Calculated properties

crystal; symmetry; case; functional; remark; electron affinity χ [eV]; expt.
monoclinic ZnSnPSb; Cc, no. 9; (010) surface plane, t_film = 8.4 Å; DFT-r2SCAN; -; 4.4; -
monoclinic indium gallium telluride (InGaTe3); P21/c, no. 14; (010) surface plane, t_film = 8.1 Å; DFT-PBEsol; -; 4.3; -
titanium disulfide; -; free-standing 2D crystal; DFT-r2SCAN; -; 5.8; -
hexagonal Sc4C2SSe; P-6m2, no. 187; (11-20) surface plane, t_film = 8.6 Å; DFT-PBEsol; -; 3.9; -
monoclinic BaSF; C2/m, no. 12; (100) surface plane, t_film = 8.8 Å; DFT-PBEsol; -; 1.3; -
rhombohedral lead sesquioxide; R-3, no. 148; (11-20) surface plane, t_film = 5.8 Å; DFT-HSE06; -; 4.1; -
orthorhombic cadmium sulfide; Pmmn, no. 59; (010) surface plane, t_film = 6.4 Å; DFT-r2SCAN; -; 4.0; CdS (P63mc): electron affinity 4.5 eV (approximate value)
Cs2In2As2O; C2/m; (010) surface, 6.5 Å film; DFT-PBEsol; -; 3.1; -
Ga4SiO8; C2/m; (001) surface, 15.1 Å film; BEEF-vdW; -; 5.6; -
tetragonal lithium uranium oxide (Li4UO5); I4/m, no. 87; (110) surface plane, t_film = 14.2 Å; DFT-PBEsol; -; 3.4; -
monoclinic Hf2S3Se; P21/m, no. 11; free-standing 2D crystal, 3 ML; HISS; -; 5.0; -
tetragonal Ba2Ca2SbBiS; I4mm, no. 107; (100) surface plane, t_film = 5.2 Å; rev-vdW-DF2; -; 2.2; -
rhombohedral Mg2SeTe; R-3m, no. 166; (11-20) surface plane, t_film = 6.0 Å; HISS; -; 4.2; -
monoclinic SrPb2O2Cl2; C2/m, no. 12; free-standing 2D crystal, 1L; DFT (LDA); -; 3.4; -
In4GaAsSb4; I-4m2; (100) surface, 4.5 Å film; DFT-HSE06; -; 3.7; -
tetragonal barium hafnium oxide (Ba2HfO4); I4/mmm, no. 139; (001) surface plane, t_film = 20.0 Å; revTPSS; -; 0.7; -
monoclinic WMo4S5Se5; Cm, no. 8; free-standing 2D crystal, 2 ML; rev-vdW-DF2; doubtful; 4.4; -
barium palladium sulfide (BaPdS2); -; (110)-oriented film, with a thickness of about 11 Å; HSEsol; -; 2.7; -
tetragonal B3N2P; I-4m2, no. 119; (100) surface plane, t_film = 8.3 Å; DFT-HSE06; -; 4.1; -
monoclinic indium gallium arsenide (In3Ga2As5); C2, no. 5; (100) surface plane, t_film = 18.7 Å; mBEEF; -; 3.8; -
K2AgAuS2; C2/m; (010) surface, 9.5 Å film; DFT-r2SCAN; -; 2.1; -
MgCdS2; Pmc21; (110) surface, 14.1 Å film; TASK; -; 2.6; -
monoclinic W2SeTe3; P2/m, no. 10; free-standing 2D crystal, 4 ML; r2SCAN+rVV10; -; 3.7; -
Cs2KI3; -; (11-20) film, about 10 Å thick ({110} on the underlying cubic axes), with Tl for the outermost Cs; HSEsol; -; 2.2; -
BaDy2NiO5; Immm; (100) surface, 5.6 Å film; DFT-PBEsol; -; 2.8; -
SiGe; Pmma; (001) surface, 16.6 Å film, hydrogen-capped; DFT-r2SCAN; -; 3.7; -
potassium scandium selenide (KScSe2); -; (11-20)-oriented film, ~14 Å thick, indexed on the ordered crystal's axes, outermost K replaced by Rb; DFT (LDA); -; 2.9; -
LiNbO3-type magnesium metastannate; -; (11-20) surface plane, t_film = 5.3 Å; DFT-r2SCAN; -; 4.7; -
orthorhombic potassium thallium chloride (K2TlCl3); Immm, no. 71; (001) surface plane, t_film = 13.3 Å; DFT-PBEsol; -; 1.2; -
monoclinic manganese pyroarsenate; C2/m, no. 12; (110) surface plane, t_film = 5.2 Å; DFT (LDA); not the ground state; 4.6; -
trigonal Pb3Se2Te; P-3m1, no. 164; (11-20) surface plane, t_film = 8.8 Å; DFT-HSE06; -; 3.5; -
trigonal SrFeO6I; P312, no. 149; (11-20) surface plane, t_film = 10.4 Å; HISS; not the ground state; 5.1; -